First-principles data

Experiment gives Mg2Si (Fm-3m) a thermal conductivity of 7.9 W/(m K) (298 K, lattice part). DFT (r2SCAN) gives cubic Mg$_2$Si (temperature: 300) a lattice thermal conductivity in its best direction at 300 K by the Boltzmann equation in r2SCAN of 12.44 W/(m K), a mean lattice thermal conductivity with one isotope of each element at 300 K by the Boltzmann equation in r2SCAN of 13.52 W/(m K), a share of the heat-carrying phonons' scattering that is by four-phonon collisions at 300 K by the Boltzmann equation in r2SCAN of 8.0 %, a free path beyond which half of the heat is carried at 300 K by the Boltzmann equation in r2SCAN of 27.6 nm, a lattice thermal conductivity along a at 300 K by the Boltzmann equation in r2SCAN of 12.44 W/(m K) and a lattice thermal conductivity along b at 300 K by the Boltzmann equation in r2SCAN of 12.44 W/(m K).